LDA gives monoclinic ordered W0.25Mo0.75TeS0.25Se0.75 (space group Pm) (remark: doubtful: it includes the strain energy of another functional's geometry) an energy of mixing from WMo3S5Se3 and WMo3Te5Se3 in the Pm structure of 6.721 meV/atom.